First-principles data

Crystal & Case & Theory & Remark & Result \\
\hline
OH-terminated amorphous HfO$_{2}$ (6.7 OH nm⁻²) & reaction O-H* + HfCpCl3 → O-HfCl3* + CpH (HfCpCl3 = trichloro(cyclopentadienyl)hafnium) at a full inhibitor layer of butanethiol (bound by BuSH + OH* → C4H9S* + H2O; 3.3 per nm²), less one molecule per cell,, surface cell area 1.19 nm² & r2SCAN+rVV10 & one patch of a glass that a learned potential made & reacting H–C bond distance at the saddle point 1.30 Å; reacting Hf–O bond distance at the saddle point 1.98 Å; reacting O–H bond distance at the saddle point 1.37 Å; shortest reacting Hf–C distance at the TS (of 5) 2.60 Å; maximum reacting Hf-C separation at the transition state among 5 3.51 Å \\
bare W(110) surface & reaction MoO2(acac)2 → C10H13MoO6* + H* (by C-H scission; MoO2(acac)2 = bis(acetylacetonato)dioxomolybdenum) at a full inhibitor layer of butanethiol (bound by BuSH → C4H9S* + ½ H2; 6.1 per nm²), 1.48 nm² surface unit cell, gas-phase pressure of 10 Pa & transition-state theory on r2SCAN+rVV10 & not checked against measurements; from a constrained structure, not a true saddle; with estimated vibrations & log10 of the frequency factor for reaction of the adsorbed molecule in s⁻¹ at 250 °C 8.8; log10(k/s⁻¹) from the adsorbed state at 250 °C -50.1 \\
bare Ru(0001) & reaction TiBr4 → TiBr3* + Br* at a full inhibitor layer of (dimethylamino)trimethylsilane (bound by SiMe3(NMe2) → SiC5H14N* + ½ H2; 1.9 per nm²), less one molecule per cell,, 1.57 nm² cell & optB88-vdW//r2SCAN+rVV10 & not checked against measurements; an unconfirmed saddle; the inhibitors move aside, over an unknown barrier & energy of the transition state with respect to the separated reactants -3.39 eV; activation barrier from the adsorbed state 0.41 eV; increase in TS energy caused by the inhibitor, relative to the uninhibited surface, each at its best site 0.20 eV \\
clean TiN (100) facet & reaction Rh(acac)3 → Rh(acac)2* + acac* (Rh(acac)3 = tris(acetylacetonato)rhodium), 1.78 nm² surface unit cell, gas-phase pressure of 10 Pa & transition-state theory on r2SCAN+rVV10 & this method missed its lab check on sticking probabilities; a higher saddle may lie on the way & log10 of the reverse rate constant in s⁻¹ at 250 °C 10.5 \\
OH-terminated amorphous SiO$_{2}$ (4.1 OH nm⁻²) & bis(ethylcyclopentadienyl)ruthenium adsorbed on a full inhibitor layer of phenylphosphonic acid (bound by PhPO3H2 + OH* → PC6H6O3* + H2O; 3.4 per nm²), less one molecule per cell,, surface cell area 1.45 nm² & ωB97M-V//r2SCAN+rVV10 & not checked against measurements; one patch of a glass that a learned potential made; the slab has a lower form & energy of molecular adsorption, with negative values meaning bound -0.99 eV \\
bare Cu(111) & H2O adsorbed on a full inhibitor layer of (dimethylamino)dimethyl(octyl)silane (bound by SiMe2(nOct)(NMe2) → SiC12H28N* + ½ H2; 1.3 per nm²), 1.48 nm² cell & transition-state theory on r2SCAN+rVV10 & this method missed its lab check on layers' densities and losses & molecular desorption activation energy from the local Arrhenius slope at 250 °C 0.29 eV; log₁₀ of the Arrhenius prefactor for desorption of the intact molecule, in s⁻¹, at 250 °C 14.4; log10 of the first-order rate constant for molecular desorption in s⁻¹ at 150 °C 10.9; log10 of the first-order rate constant for molecular desorption in s⁻¹ at 250 °C 11.6; log10 of the first-order rate constant for molecular desorption in s⁻¹ at 350 °C 12.0; log10 of the first-order rate constant for molecular desorption in s⁻¹ at 450 °C 12.3 \\